EV93 run on Ga4Al2PBi5 [R3] finished: density of states within about 0.4 eV of the Fermi level = 0.065 states/eV per atom
PBEsol run on AlB2-type titanium diboride [P6/mmm, #191], Al on the Ti site, 1 of 8 replaced finished: density of states within about 0.4 eV of the Fermi level = 0.136 states/eV per atom
vdW-DF run on Ti2TaGe2 [P4/mbm], neutral Ti vacancy, 30-atom cell finished: density of states within about 0.4 eV of the Fermi level = 0.587 states/eV per atom
HSE06+D3(BJ) run on Ti2Mo2S7Te [P3m1], Bi substituting for Ti (3-fold site), 1 in 8 finished: density of states within about 0.4 eV of the Fermi level = 0.201 states/eV per atom, spin polarisation near the Fermi level = 10.68 %, largest spin moment on one atom = 0.343 μB